Calculations on sarcopside Fe3(PO4)2 with r²SCAN+U yield an energy above the convex hull of 0.0 meV/atom and a mass density of 3.91 g/cm^3. As measured, it has a density of 3.94 g/cm³ (sarcopside, calculated from X-ray cell).